Calculated properties

La2Cu2SbP (P-6m2) was studied in HISS, where its N(E) within ~0.2 eV of EF equals 0.631 states/eV per atom.
Within r²SCAN, NaK2I3 (P-3m1) is found to have a static dielectric constant κ of 6.